According to r²SCAN, the (101) surface of Y$_{3}$RhSn$_{2}$ (space group Pnma) has a non-dissociative CH$_{4}$ adsorption energy with the r2SCAN functional of -0.20 eV.

According to r²SCAN, NaAuIn$_{3}$Pb (space group Cmcm) has an enthalpy of formation of -0.2 eV atom⁻¹.

At the r²SCAN level, Co$_{5}$Ga$_{4}$Ge (space group C2/m) shows a largest local moment of 0.84 Bohr magnetons, a magnetization of 0.00 T, an abs(P(E$_{F}$)) of 0.00 % and a magnetic energy difference ΔE = E$_{other}$ − E$_{FM}$ (lowest-energy other order) of -14 meV per magnetic atom.

According to r2SCAN+rVV10, PbP$_{3}$ (space group R$\bar{3}$m) has a V/N of 23 A^3/atom.

At the an optimally tuned hybrid (PBE-based) level, ScH$_{2}$Br (space group P2$_{1}$/c) shows a SR exact-exchange weight from optimal tuning of 28.5 % and a mean-square spread of the Wannier orbital chosen for optimal tuning of 1.65 Å².

According to r2SCAN+rVV10, Ge$_{5}$NbOF$_{15}$ (space group P1) has a V/N of 14 A^3/atom.

According to r2SCANh, Ag$_{2}$GaBO$_{4}$ (space group I$\bar{4}$) has an enthalpy of formation of -1.5 eV atom⁻¹.

According to r²SCAN, Dy12TiSi11O41 (space group Cm) has a self-trapping energy E$_{ST}$ of a hole of 1.47 eV and a hole polaron level above the VBM of 3.16 eV.

According to HSE06, gold(I) iodide (AuI) (space group Cmcm) has a calculated E$_{gap}$ of 1.0 eV.

At the r2SCAN+rVV10 level, BaAc$_{2}$Te$_{4}$ (space group I$\bar{4}$2d) shows a V/N of 37 A^3/atom.

At the r²SCAN level, LiV$_{6}$O$_{7}$ (space group R$\bar{3}$) shows an enthalpy of formation of -2.3 eV atom⁻¹.

According to r2SCAN+rVV10, CsSc$_{3}$Zr$_{4}$N$_{8}$ (space group P2/m) has a modulus of elasticity in shear of 117 GPa and an E-modulus of 289 GPa.